Simulation summary

We ran PBE on Sn3Sb2As (Immm, #71) and found that its DOS within ~0.4 eV of EF is 0.486 states/eV per atom, its orientationally averaged unscreened plasma frequency is 7.712 eV, its directionally averaged resistivity–mean free path product is 10.39 10⁻¹⁶ Ω m² and its formation energy referenced to the Fm-3m phases of SnAs and SnSb is 13.07 meV/atom.

When a W dopant on a vanadium site in titanium vanadium germanide Ti3V2Ge3 (P6_3/mcm, #193) (1 in 8) is calculated with PBE, the DOS within ~0.4 eV of EF is 0.766 states/eV per atom.